Task: estimate the HSE06 (partly with r²SCAN force constants) + T-matrix result for a Pt substitutional on C in 3C-carborundum (zero net charge) (remark: not checked against measurements; from a small supercell, whose images affect the defect strongly).
Answer: lowest resonance frequency of phonon scattering from scattering phase shifts, sharp and broad resonances alike 3.2 THz

Q: What does HSE06 (partly with r²SCAN force constants) + T-matrix give for a Rh substitutional on Ga in wurtzite gallium mononitride (charge state +2) (remark: not checked against measurements; the defect's scattering is probably a little low; a charged defect's resonance can depend on the cell's size; from a small supercell, whose images affect the defect strongly)?
A: The lowest resonance frequency of phonon scattering from scattering phase shifts, sharp and broad resonances alike is 3.6 THz.

Q: What does r²SCAN + T-matrix give for a Br substitutional on O in wurtzite zinc monoxide (P6₃mc, no. 186) (charge state +1) (remark: not checked against measurements; the defect's scattering is probably a little low; a charged defect's resonance can depend on the cell's size)?
A: The lowest resonance frequency of phonon scattering from scattering phase shifts, sharp and broad resonances alike is 2.1 THz.

Task: estimate the PBEsol (partly with r²SCAN force constants) + T-matrix result for interstitial C in zinc-blende BP (F-43m) (neutral) (remark: not checked against measurements; from a small supercell, whose images affect the defect strongly; the force constants are rough).
Answer: lowest resonance frequency of phonon scattering from scattering phase shifts, sharp and broad resonances alike 3.7 THz

Q: What does r²SCAN + T-matrix give for Cu at an interstitial site in α-aluminium oxide (R3̄c, no. 167) (+2 charge state with 1 unpaired e⁻) (remark: not checked against measurements; the defect's scattering is probably a little low; a charged defect's resonance can depend on the cell's size; leaves out scattering by the defect's spin or reorientation)?
A: The lowest resonance frequency of phonon scattering from scattering phase shifts, sharp and broad resonances alike is 3.2 THz.

Q: What does HSE06 (partly with r²SCAN force constants) + T-matrix give for Al on Zn's site in zinc-blende ZnSe (F-43m) (charge +1) (remark: not checked against measurements; the defect's scattering is probably a little low; a charged defect's resonance can depend on the cell's size)?
A: The lowest resonance frequency of phonon scattering from scattering phase shifts, sharp and broad resonances alike is 3.0 THz.

Task: estimate the PBEsol (partly with r²SCAN force constants) + T-matrix result for a La substitutional on Si in beta-trisilicon tetranitride (relaxed off-site La, interstitial–vacancy-like configuration, defect charge -1) (remark: not checked against measurements; the defect's scattering is probably a little low; a charged defect's resonance can depend on the cell's size; this method makes the pure crystal's conductivity far too high).
Answer: lowest resonance frequency of phonon scattering from scattering phase shifts, sharp and broad resonances alike 2.3 THz

Q: What does PBEsol (partly with r²SCAN force constants) + T-matrix give for N at an interstitial site in diamond cubic elemental silicon (charge state +1) (remark: not checked against measurements; from a small supercell, whose images affect the defect strongly; rough, as an atom is too loosely held to be harmonic)?
A: The lowest resonance frequency of phonon scattering from scattering phase shifts, sharp and broad resonances alike is 1.9 THz.

Q: What does HSE06 (partly with r²SCAN force constants) + T-matrix give for a C substitutional on Al in wurtzite aluminium nitride (P6₃mc, no. 186) (q = 0, 1 unpaired e⁻, off-site C) (remark: not checked against measurements; leaves out scattering by the defect's spin or reorientation)?
A: The lowest resonance frequency of phonon scattering from scattering phase shifts, sharp and broad resonances alike is 6.5 THz.

Q: What does HSE06 (partly with r²SCAN force constants) + T-matrix give for Pt at an interstitial site in zinc blende Ge₀.₅Si₀.₅ (modeled as ordered, uncharged defect) (remark: not checked against measurements; from a small supercell, whose images affect the defect strongly; the real, disordered material conducts heat much less well; rough, as an atom is too loosely held to be harmonic)?
A: The lowest resonance frequency of phonon scattering from scattering phase shifts, sharp and broad resonances alike is 1.0 THz.

Task: estimate the HSE06 (partly with r²SCAN force constants) + T-matrix result for a Mn substitutional on Zn in IGZO (R3m, no. 160) (ordered structure, charge state +1, 4 unpaired electrons) (remark: not checked against measurements; the defect's scattering is probably a little low; a charged defect's resonance can depend on the cell's size; leaves out scattering by the defect's spin or reorientation; the real, disordered material conducts heat much less well).
Answer: lowest resonance frequency of phonon scattering from scattering phase shifts, sharp and broad resonances alike 3.1 THz

Q: What does r²SCAN + T-matrix give for a C substitutional on O in rutile tin(IV) oxide (P4₂/mnm, no. 136) (-1 charge state with 1 unpaired e⁻) (remark: not checked against measurements; the defect's scattering is probably a little low; a charged defect's resonance can depend on the cell's size; leaves out scattering by the defect's spin or reorientation)?
A: The lowest resonance frequency of phonon scattering from scattering phase shifts, sharp and broad resonances alike is 4.7 THz.

Task: estimate the r²SCAN + T-matrix result for a Zn substitutional on Ga in monoclinic gallia (Ga tetrahedral site, q = -1) (remark: not checked against measurements; the defect's scattering is probably a little low; a charged defect's resonance can depend on the cell's size).
Answer: lowest resonance frequency of phonon scattering from scattering phase shifts, sharp and broad resonances alike 5.8 THz